Computed values

DFT (r2SCAN) gives LaRuZnGa₂ (space group P4/mmm, tetragonal) a wavelength of the dip in R(λ) of 630 nm and a R at the reflectance dip of 41 %.
DFT (r2SCAN) predicts that MoPd₂Cu (space group P4/mmm, tetragonal) has a wavelength of the dip in R(λ) of 700 nm and a R at the reflectance dip of 59 %.
DFT (r2SCAN) gives Rh3In2Sn (space group P-3m1) a wavelength of the dip in R(λ) of 720 nm and a R at the reflectance dip of 42 %.
r²SCAN+rVV10 predicts that AcS (space group Fm3̄m, cubic) has a wavelength of the dip in R(λ) of 400 nm and a R at the reflectance dip of 2 %.
DFT (r2SCAN) predicts that ZrGaGe (space group Cmcm, orthorhombic) has a wavelength of the dip in R(λ) of 720 nm and a R at the reflectance dip of 48 %.
DFT (r2SCAN) predicts that MgSn (space group R3̄m, rhombohedral) has a wavelength of the dip in R(λ) of 520 nm and a R at the reflectance dip of 59 %.
r²SCAN+rVV10 predicts that Y₃Te₂Se (space group C2/m, monoclinic) has a wavelength of the dip in R(λ) of 430 nm and a R at the reflectance dip of 14 %.
DFT (r2SCAN) gives BaPtSnSi2 (space group I4mm) a wavelength of the dip in R(λ) of 660 nm and a R at the reflectance dip of 46 %.